First-principles data

r2SCAN meta-GGA predicts that C on Si's site at the 90° Shockley partial in Si (space group Fd-3m) (Burgers vector 1/6⟨112⟩, line along ⟨110⟩, glide plane (111), core structure: glide set, with the single-period reconstruction, one defect per 15.4 Å of line) has a d<sub>NN</sub>(C) at the dislocation core, q = 0 of 1.95 Å, a net atomic charge of C at the dislocation core from Löwdin population analysis, charge state 0 of -0.81 e, a distance of the lowest-energy site from the dislocation core centre, charge state 0 of 3.7 Å and an excess Voronoi volume, in the undecorated dislocation core, of the lowest-energy site for defect charge 0 of -6.1 %.